Computed values

DFT (r2SCAN) gives hexagonal Y₃NiPt₂In₃ (P6̄2m, #189) a minimum nickel–indium bond distance d_min of 2.66 Å, a minimum platinum–indium bond distance d_min of 2.93 Å and a minimum yttrium–platinum bond distance d_min of 2.97 Å. r2SCAN+rVV10 predicts that monoclinic Sr₂Sc₃Bi₄ (P2₁/c, #14) has a minimum scandium–bismuth bond distance d_min of 2.97 Å and a minimum strontium–bismuth bond distance d_min of 3.20 Å.